DFT results

## LaZnSb2 [P21/c]
DFT-r2SCAN results
spin polarisation of the current, negative for the minority spin: 0.00 %
lowest plasma frequency of any direction: 1.09 eV
highest plasma frequency in r2SCAN: 4.93 eV
resistivity times mean free path: 40.2 10⁻¹⁶ Ω m²
resistivity times mean free path, along the best axis: 18.4 10⁻¹⁶ Ω m²
resistivity times mean free path, along the worst axis: 119.6 10⁻¹⁶ Ω m²

## hexagonal Rb2W3Mo3Te3Se3 [P-6, No. 174]
r2SCAN+rVV10 results
volume: 26 Å³/atom

## monoclinic Ca3Y2C10 [C2/m, No. 12]
DFT-r2SCAN results
energy above competing phases: 76 meV/atom
states at Fermi level: 0.14 per eV per atom

## orthorhombic PdRe2O8 [Aea2, No. 41]
vdW-DF3-opt2 results
volume: 15 Å³/atom